formula; space group; system; functional; remark; result
GaAl7N8; Cm; Nb on Al's site, an ordered alloy, on the 4b site with 4 N neighbours at a mean 1.89 Å; HSE06; -; emission width at 300 K (hole capture at charge +1) 0.64 eV
interstitial H near the interface of Al2O3 on cation-terminated In0.5Ga0.5As(001); -; 5.1 Å into the amorphous Al2O3 from interface 1, the upper cation-terminated (001) face of In0.5Ga0.5As against Al2O3, bonded to 1 O at charge +1, bonded to 2 Al at charge -1; HISS; "one site in one model; one charge is only metastable; includes a wider rearrangement of the stack; the same calculation in HSE06 missed its lab check"; transition level above valence band of In0.5Ga0.5As (+1/-1) 2.39 eV
α-arsenic(III) selenide; -; chromium atom occupying an arsenic lattice site, on the 4e site with 3 Se neighbours at a mean 2.42 Å; r²SCAN+rVV10 with HSE06 band edges; "such peaks were too low in GaN; this method missed its lab check on levels"; emission peak if radiative (hole capture at charge -1) 1.13 eV
wurtzite beryllia; P63mc, no. 186; fluorine atom occupying an oxygen lattice site, net spin 0 μB at charge -1 and 1 μB at charge -2; HSE06; "one charge is never the lowest (negative U); from an extrapolated curve; such values missed their lab check"; "relaxation energy (charge -2, from the geometry of charge -1) 1.66 eV; Huang Rhys factor (charge -2, from the geometry of charge -1) 23"
ordered Hf0.5Zr0.5O2; Pc, no. 7; iron atom occupying a hafnium lattice site, polar orthorhombic phase, Hf and Zr in alternate (001) planes, charge +1, spin 5/2, about C1 symmetry, nucleus: O with 1 Fe at 1.86 Å and 2 Zr at 2.10 to 2.25 Å, 1.86 Å from the atom with the most spin; DD-PBE0 on HSE06 geometries; a lower, rearranged state exists; "isotropic ¹⁷O hyperfine coupling a -6.18 MHz; axial ¹⁷O hyperfine coupling b (A∥ = a + 2b) 2.74 MHz; quadrupole coupling eQVzz/h of ¹⁷O -5.48 MHz; net spin on the atom (in its Voronoi cell) 0.059 electrons"
face-centred cubic Cu(111) / O / face-centred cubic Cu(111) stack with O at 15.1 × 10¹⁴ cm⁻²; -; listed from the bottom up, close-packed rows parallel, the two leads aligned; r2SCAN; "this method missed its lab check; an idealized interface; the parted faces rebuild"; work of separation (at the weakest cut) 0.81 J/m²
gaseous InPhCl2; -; name: dichloro(phenyl)indium; G0W0@ωB97X-D3(BJ)//ωB97X-D3(BJ); not checked against measurements; "binding energy of occupied level 14 (counted from the highest, with levels of like energy grouped) 17.7 eV; binding energy of occupied level 15 (counted from the highest, with levels of like energy grouped) 19.9 eV; binding energy of occupied level 16 (counted from the highest, with levels of like energy grouped) 23.6 eV; binding energy of occupied level 17 (counted from the highest, with levels of like energy grouped) 23.7 eV; binding energy of occupied level 18 (counted from the highest, with levels of like energy grouped) 24.0 eV; binding energy of occupied level 19 (counted from the highest, with levels of like energy grouped) 24.2 eV"
4H-silicon carbide; P63mc, no. 186; rhodium atom occupying a carbon lattice site, 4H polytype, quasi-cubic (k) C site, charge -1, Rh relaxed off the site, no free-carrier scattering, 1e20 defects/cm³, averaged over directions; HSE06 (partly with r²SCAN force constants) + T-matrix and Boltzmann transport; "the same calculation in r2SCAN missed its lab check on dopants that give free carriers; the defect's scattering is probably a little low; from a small supercell, whose images affect the defect strongly"; "lattice thermal conductivity at 300 K (free paths limited by boundaries to 20 nm) 23.4 W/(m K); lattice thermal conductivity at 300 K (free paths limited by boundaries to 100 nm) 45.0 W/(m K); lattice thermal conductivity at 300 K (free paths limited by boundaries to 1000 nm) 70.1 W/(m K)"
a free-standing (001) film of 6 cation layers cut from monoclinic (P21/c) Hf0.5Zr0.5O2; -; Hf and Zr in alternate planes, 2×1 cell, bare, doped with 2 Sm for Hf and 1 O vacancy per 53 Å² cell, dopants in the outermost cation layer at the face with the lower vacuum level before doping; one-shot HSE06 on r²SCAN+rVV10 orbitals and geometries; "not checked against measurements; the k-mesh can miss a band edge; 4f levels left out"; "ionisation energy (face with the higher vacuum level before doping) 8.85 eV; ionisation energy (face with the lower vacuum level before doping) 6.93 eV; electron affinity (face with the higher vacuum level before doping) 3.85 eV; electron affinity (face with the lower vacuum level before doping) 1.93 eV; calculated band gap (counting any surface states) 5.00 eV"
adsorbate-free α-Al2O3(0001); -; "band of the Si-O stretch of O bonded to three Al and Si (mixed with the symmetric Al-O stretch of O bonded to three Al and Si; one mode per cell) at the reacting site after the step SiMe2(NMe2)2 → SiMe2(NMe2)* + NMe2*, 1.4 nm² cell"; rev-vdW-DF2; "such values missed their lab check in r2SCAN+rVV10; other bonds also changed, which the equation doesn't show; the product may have lower forms"; harmonic wavenumber 761 cm-1
polar orthorhombic (Pca21) HfO2 with Sc on 12.5% of the cation sites and W on 6.25% of the cation sites; -; stress-free, one quasi-random Hf26Sc4W2O64 cell, lowest unconstrained path found for polarization reversal in 32 formula units; HSE06 on r²SCAN+rVV10 geometries; -; calculated band gap (at the transition state) 4.14 eV
diffusion of the pair of substitutional Al and a vacancy on Si sites along the (112)[1-10] symmetric tilt grain boundary in C11b MoSi2; -; -; PBEsol; not checked against measurements; segregation energy from the same defect in bulk MoSi2 (negative if bound) -2.14 eV
m-zirconium oxide; -; beryllium atom occupying a zirconium lattice site, net spin 0 μB at charge 0 and 1 μB at charge -1, in a metastable form at charge 0; HSE06; "it has rearranged away from the named sites; the same atoms are lower as another defect; one charge is never the lowest (negative U)"; "mass-weighted displacement ΔQ between the charge states (0/-1) 3.98 amu^½ Å; largest displacement of an atom between the charge states (0/-1) 0.53 Å"
Al(CH3)2 adsorbed on Al-terminated θ-CuAl2(001) precovered with 3.8 (Cp) per nm²; -; 1.83 nm² cell; rev-vdW-DF2; "this method missed its lab check on clean surfaces; the surface itself rearranges; an adsorbed state may be short-lived; the search may have missed a lower arrangement of the layer"; formation energy (against Al(s), CH4(g) and H2(g)) 1.45 eV
β-Ga2O3; C2/m; As on Ga's site, charge +1, spin 1/2, on the Ga site with 4 O at a mean 1.84 Å, about Cs symmetry, nucleus: Ga with 4 O at 1.83 to 1.86 Å, 5.89 Å from the atom with the most spin; HSE06; "this charge is never the stable one; the isotropic part lacks core polarization"; "isotropic ⁶⁹Ga hyperfine coupling a 22.4 MHz; axial ⁶⁹Ga hyperfine coupling b (A∥ = a + 2b) 1.27 MHz"
the gas-phase dissociative electron attachment e⁻ + CoF(iPr-amd) → Co(iPr-amd)⁻ + F; -; iPr-amd: N,N'-diisopropylacetamidinato; ωB97M-V//ωB97X-D3(BJ); "not checked against measurements; a ground state's spin is unsure"; thermochemical threshold energy at 0 K 5.22 eV
ferroelectric o-phase (Pca21) Hf0.5Zr0.5O2 (001) layer between two grounded Ta-terminated TaN (111) contacts; -; 8 cation planes thick, ordered alloy, rock-salt TaN strained to fit the film, abrupt single-domain model, polarization counted from cubic fluorite, with 1 O added for each outermost cation at its top interface, at the top electrode; r²SCAN+rVV10; "this method missed its lab check; an electrode reconstructed; includes any change in the interface's bonding"; "change in the electron barrier on polarization switching (pointing away from the electrode minus toward it) 0.19 eV; effective screening length 0.014 Å"
a-In-Ga-O (cation ratio In:Ga = 3:1); -; O atom (of those within 4 Å) whose 1s level changes most at an O vacancy (charge 0); r²SCAN with a full core hole; "such values missed their lab check; a learned potential made the glass; some sites may ionize in a larger cell; some sites aren't minima in HSE06; some sites include a lasting rearrangement of the glass"; "centroid of the O K-edge absorption (over 528 to 548 eV, with 1 eV broadening, calibrated to ZnO's measured peak, highest of 28 sites) 539.17 eV; scatter (1σ) of the centroid of the O K-edge absorption (over 28 sites) 0.35 eV; centroid of the O K-edge absorption (over 528 to 548 eV, with 1 eV broadening, calibrated to ZnO's measured peak, mean over the 10 sites where it's bonded to 2 In and 1 Ga) 538.35 eV; centroid of the O K-edge absorption (over 528 to 548 eV, with 1 eV broadening, calibrated to ZnO's measured peak, mean over the 3 sites where it's bonded to 2 In and 2 Ga) 538.55 eV; centroid of the O K-edge absorption (over 528 to 548 eV, with 1 eV broadening, calibrated to ZnO's measured peak, mean over the 3 sites where it's bonded to 3 In and 1 Ga) 538.15 eV"
molybdenum monocarbide; P-6m2, no. 187; indium atom occupying a molybdenum lattice site, rich limits set by the pure elements or spontaneous vacancies, ignoring other compounds; PBEsol on r²SCAN geometries; not checked against measurements; "solution energy (Mo-rich, In from bulk In) 5.23 eV; solution energy (C-rich, In from bulk In) 4.78 eV"
W substituting for Co at the coincidence interface of Si-terminated CoSi2(111) with N-terminated WC-type TaN(0001); -; one solute atom per 0.86 nm², matched at 7:12 surface cells, rotated by 10.9°, TaN strained by -2.2% and -2.2%; PBEsol; "the same calculation in r2SCAN missed its lab check; an idealized interface, with no sites tried inside the TaN; a lower structure may exist; the clean interface may be only metastable; the conductor would break within itself first; the fracture surfaces are metastable"; Rice-Wang change in the work of separation per solute atom (negative if embrittling) (solute on the TaN fracture surface) 0.51 eV
WF6 adsorbed on Si-terminated tetragonal WSi2(112) precovered with 3.2 N(CH3)2 per nm²; -; 1.24 nm² cell; optB88-vdW//rev-vdW-DF2; the same calculation in rev-vdW-DF2 missed its lab check on clean surfaces; "adsorption energy (negative if bound) -1.28 eV; change in adsorption energy from the clean surface (positive if weaker) -0.15 eV"
Co(iPr-amd)2 adsorbed on Co/Si-terminated CoSi(100) precovered with 1.9 N(CH3)2 per nm²; -; 1.56 nm² cell, iPr-amd: N,N'-diisopropylacetamidinate; rev-vdW-DF2; close to its periodic image, so may depend on the cell's size; "net Bader charge on the adsorbate -1.11 e; work function change on adsorption -0.86 eV; highest harmonic wavenumber of the adsorbate 3144 cm-1"
initially bare α-quartz SiO2(0001), closed by siloxane bridges, then modified (added HCl: 3.5 per nm²); -; recoil ejection of OH from the surface, kick along the outward normal to the group OH as a whole, which has 1 O-Si bond to the surface and whose O lies 0.72 Å below the highest atom, 1.44 nm² cell at 0 K; r²SCAN molecular dynamics; not checked against measurements; "outward kinetic energy left to the OH once it has escaped (estimated after a recoil of 6.983 eV) 0.09 eV; outward kinetic energy left to the OH once it has escaped (estimated after a recoil of 8.592 eV) 2.08 eV"
gas-phase abstraction Sc(Me-amd)Cp2 + H → Sc(CH3NC(CH3)NCH2)Cp2 + H2; -; Me-amd: N,N'-dimethylacetamidinate; r²SCAN-D4//ωB97X-D3(BJ); the same calculation in ωB97M-V missed its lab check on transition metals' reaction enthalpies; reaction enthalpy at 298 K -92.8 kJ/mol
the reaction Ir(CH2CHCHCH2)(Cp)* → Ir(cyclo[CCHCHCHCH])(CH2CHCHCH2)* + H* on Ir(111) precovered with 1.9 (Cp) per nm²; -; 1.61 nm² cell; harmonic transition-state theory on optB88-vdW//rev-vdW-DF2; "the same calculation in rev-vdW-DF2 missed its lab check on clean surfaces' barriers; the layer has a lower arrangement that the search missed; any barrier to entering the layer is left out; may be too fast, as any rise to the separated fragments isn't counted"; log10 of the reaction probability per collision from the gas (300 °C, if the layer doesn't block it) 0.0
zincblende indium(III) arsenide; F-43m, no. 216; vanadium atom occupying an indium lattice site, neutral, 2 unpaired electrons, 1e20 defects/cm³; PBEsol (partly with r²SCAN force constants) + T-matrix and Boltzmann transport; "the same calculation in r2SCAN missed its lab check; leaves out scattering by the defect's spin or reorientation; the host's gap nearly or wholly closes in this functional"; "lattice thermal conductivity at 300 K (with only the defect's mass change) 17.8 W/(m K); lattice thermal conductivity at 300 K (with only the defect's force-constant change) 16.2 W/(m K)"
Ga:ZrO2 in the antipolar Pbca phase, 6.25 cation% Ga, with compensating V_O on 1.56% of O sites; -; clamped to the polar phase's (001) plane at +1% biaxial strain, in its own lowest orientation, one quasi-random Zr30Ga2O63 cell; r²SCAN+rVV10; -; "volume per cation site 33.77 Å³; mean in-plane stress (positive if tensile) 3.5 GPa"
bare C54-TiSi2(001); -; "C atom (bonded to 3 H and B, and to Ti of the surface; one of 2 alike) of intact adsorbed BMe3, coverage 0.64 per nm²"; r²SCAN+rVV10; "the thin slab distorts; the surface is metastable, as it has a lower form; a bond of the surface opens"; "shortest bond length C-H 1.10 Å; longest bond length C-H 1.12 Å; bond length C-B 1.63 Å; bond length C-Ti (to the surface) 2.68 Å; height above the adsorbate-free surface's top heavy atom 2.4 Å"
amorphous 4:2:3 indium-gallium-zinc oxide; -; O atom (neighbours Ga at 1.86 Å (which has 4 O), In at 2.18 Å (6 O), In at 2.18 Å (6 O)), defect-free, quenched sample 5, 1 eV broadening, energy scale calibrated to ZnO's measured peak; LAK with a full core hole on r²SCAN geometries; "not checked against measurements; a learned potential made the glass"; "peak cross-section of the O K-edge absorption (1st of 4 peaks) 1.05 Mb; peak cross-section of the O K-edge absorption (2nd of 4 peaks) 0.80 Mb; peak cross-section of the O K-edge absorption (3rd of 4 peaks) 0.70 Mb; peak cross-section of the O K-edge absorption (4th of 4 peaks) 0.34 Mb"
amorphous 3:2:1 indium-gallium-zinc oxide; -; "O atom (bonded to 2 In and 1 Ga; 3.27 Å from the defect) at an O vacancy holding one H (charge +1; as H on metal; the missing O was bonded to 2 In and 1 Ga; nearest metals Ga at 1.8 Å, In at 2.2 Å, In at 2.3 Å, In at 3.6 Å and Ga at 3.7 Å)"; r2SCAN; "such values missed their lab check; a learned potential made the glass"; "quadrupole coupling C_Q of ¹⁷O 5.57 MHz; field-gradient asymmetry η 0.24"
[Sb(C2H4NO2)(OH)5]⁻ dissolved in water; -; "octahedral, singlet, ligand bound by 1 amine N; ligand, in any protonation state: glycinate"; B3LYP-D4/C-PCM with no outer waters; -; highest harmonic wavenumber 3775 cm-1
wurtzite AlN; P63mc; Ga on Al's site next to Hf on Al's site, in its lowest form at each charge; DD-r²SCAN; not checked against measurements; "relaxation volume (charge -1, Fermi level at the valence band top) 16.2 Å³; relaxation volume (charge -1, Fermi level at the conduction band bottom) 9.2 Å³; slope of the formation energy with tensile biaxial strain in the (001) plane (charge -1, Fermi level at the valence band top) -423 meV/%; slope of the formation energy with tensile strain under uniaxial stress along [100] (charge -1, Fermi level at the valence band top, minimum over orientations) -165 meV/%; slope of the formation energy with tensile strain under uniaxial stress along [100] (charge -1, Fermi level at the valence band top, maximum over orientations) -143 meV/%"